First-principles data

## InGaZnO4 (indium gallium zinc oxide) (P2/m, no. 10), F–Al complex (F_i–Al_Ga), with its cations ordered, in its lowest form at each charge
DD-r2SCAN results
remark: not checked against measurements
E(0/-1) - E_VBM: 1.56 eV
pressure coefficient of the energy separation from the VBM up to the (0/-1) level: -22 meV/GPa
d[EC − ε(0/-1)]/dP: 45 meV/GPa